First-principles data

Task: estimate the RPBE//r2SCAN+rVV10 result for the reaction O-TaCl4* + NH3 → O-TaCl3(NH2)* + HCl (co-reactant's ligand exchange; following O-H* + TaCl5 → O-TaCl4* + HCl; the grafted Ta is bonded to one O and one OH of the surface) on α-cristobalite SiO2(101) with 4.9 single silanols per nm² (1.63 nm² cell) (remark: r2SCAN+rVV10 missed its lab check on barriers).
Answer: activation energy with respect to the adsorbed reactant 1.51 eV, ΔE_TS with reactants at infinite separation as reference 0.34 eV, ΔE‡_rev (adsorbed products) 0.06 eV and overall activation energy, largest rise from any state to a later one, with desorption included 1.51 eV

Q: What does HSE06-D3(BJ)//r2SCAN+rVV10 give for tetrakis(dimethylamido)hafnium adsorbed on a full inhibitor layer of pyrrole (bound by pyrrole + OH* → C4H4N* + H2O; 3.3 per nm²), less one molecule per cell, on amorphous HfO2 with 6.7 OH per 100 Å² of surface (lateral cell area: 1.19 nm²) (remark: not checked against measurements; one patch of a glass that a learned potential made)?
A: The molecular adsorption energy (negative if bound) is -1.41 eV.